Calculated properties

monoclinic ordered GaP0.25As0.5Sb0.25(0 1 0) surface in Cm, 8.2 Å thick film | PBE | conduction band minimum below the vacuum level 3.91 eV
fluorite-type CoSi2(1 1 0) surface, 11.4 Å thick film | PBE | ⟨dNN⟩ 2.309 angstrom | slab thickness d between the centres of the outermost atoms 9.537 angstrom | minimum atomic pair distance r_min 2.297 angstrom
Ge2SeTe in P21/m, sheet, 1 layer | PBEsol | computed smallest valence-to-conduction band gap at the same k-point 1.066 eV
tetragonal La in I4/mmm, substitutional zirconium atom, 1 out of 36 | r²SCAN | energy of substitution 0.51 eV
monoclinic Fe3Ni5B4 in Pm | r²SCAN (remark: doubtful: it includes the strain energy of another functional's geometry) | alloy formation enthalpy from the I4/mcm parent compounds Ni2B and Fe2B 46.2 meV per atom
monoclinic ordered Hf0.5Ti0.5O2(0 1 0) surface in P2/c, 11.2 Å thick film | PBE | computed smallest valence-to-conduction band gap at the same k-point 3.300 eV
wurtzite SiGe in P63mc, (11-20) surface, 7.8 Å film, hydrogen-capped | PBEsol | conduction band minimum below the vacuum level 3.15 eV
cubic ordered Mg0.25Cd0.75O in P-43m | MACE-MPA-0+D3(BJ) (machine-learned potential) | ΔEf -1.56 eV atom⁻¹
orthorhombic In2GaSb3 in Imm2 | r²SCAN | cell parameter a 4.535 angstrom | unit-cell parameter b 13.60 angstrom | c 6.419 angstrom | ρ 5.574 g/cc | ⟨dNN⟩ 2.720 angstrom | minimum atomic pair distance r_min 2.659 angstrom
orthorhombic RhIrO4 in Cmmm | r²SCAN | density of states within about 0.4 eV of the Fermi energy 0.469 states/eV per atom
wurtzite AlP(11-20) surface in P6_3mc, 11.7 Å thick film | LDA | conduction band minimum below the vacuum level 4.07 eV
SnO in Pmn21, sheet, 2 layers | PBE+D3(BJ) | electron band mass 0.51 mₑ